Simulation summary

Sc3CP in Cmcm / PET-OMAD-S (machine-learned potential) / lowest Γ-point phonon frequency excluding acoustic modes (imaginary reported as negative) 153.0 cm-1
Cd4ZnSeTe4 in R3m / PBEsol / lowest Γ-point phonon frequency excluding acoustic modes (imaginary reported as negative) 22.12 cm-1
MgAu8Al2 in C2/m / PET-OMAD-S (machine-learned potential) / lowest Γ-point phonon frequency excluding acoustic modes (imaginary reported as negative) 35.83 cm-1
Mg2Pb2SnS5 in R-3m / MACE-MPA-0 (machine-learned potential) / lowest Γ-point phonon frequency excluding acoustic modes (imaginary reported as negative) 32.46 cm-1